Computed values

[PBE0-D3(BJ)] gas-phase reaction MoOBr4 + SiH4 → Mo(O)HBr3 + SiH3Br: magnitude of the imaginary frequency at the transition state = 104 cm^-1, TS Si-H bond distance (cleaving bond) = 1.649 Å, TS Mo-Br bond distance (cleaving bond) = 2.669 Å, transition-state Mo-H bond length (bond being formed) = 1.766 Å, transition-state Br-Si bond length (bond being formed) = 2.662 Å
[PBE0-D3(BJ)] gas-phase reaction Si(NMe2)4 → SiH(NMe2)3 + MeN=CH2: magnitude of the imaginary frequency at the transition state = 572 cm^-1, TS C-H bond distance (cleaving bond) = 1.458 Å, TS Si-N bond distance (cleaving bond) = 2.252 Å, transition-state Si-H bond length (bond being formed) = 1.653 Å